First-principles data

a VMnYSi$_2$(100) slab (I-4m2) (thickness t = 7.6 Å) was studied in r²SCAN (remark: doubtful), where its total magnetic moment per atom equals 0.8 μ_B/atom.